First-principles data

| formula | space group | system | functional | decohesion energy without relaxation at a separation of 0.25 Å beyond the equilibrium interplanar spacing [J/m2] | decohesion energy without relaxation at a separation of 0.45 Å beyond the equilibrium interplanar spacing [J/m2] | decohesion energy without relaxation at a separation of 0.65 Å beyond the equilibrium interplanar spacing [J/m2] | decohesion energy without relaxation at a separation of 0.9 Å beyond the equilibrium interplanar spacing [J/m2] | decohesion energy without relaxation at a separation of 1.4 Å beyond the equilibrium interplanar spacing [J/m2] | decohesion energy without relaxation at a separation of 2.2 Å beyond the equilibrium interplanar spacing [J/m2] |
|---|---|---|---|---|---|---|---|---|---|
| Ir (iridium) | Fm3̄m, cubic | cleavage along a (111) plane doped with Re at Ir sites, 3.91 Re atoms/nm² (1 per 4 primitive surface cells), charge-neutral supercell, cleaved between atomic layers 2.22 Å apart | r²SCAN | 0.593 | 1.452 | 2.321 | 3.244 | 4.432 | 5.166 |